free-standing (011) slab of polar orthorhombic (Pca21) HfO2 with 8 cation layers, polar axis c, with 1 × (O replaced by NH) on each face per 37 Å² cell by r2SCAN+rVV10 (remark: not checked against measurements; includes the effect of the field from its faces' net charge; it may have no barrier to the lower form; rough, as the bare film leaves this phase; only metastable) -> substitution energy relative to the clean slab, per O replaced by NH, with NH3 as reactant and H2O as by-product (negative if exothermic) 1.884 eV